Calculated properties

Q: What does r²SCAN give for AgAl2Co(110) (P4/mmm) (t_film = 8.1 Å) (remark: doubtful)?
A: The spin polarisation near the Fermi level is 19.03 %.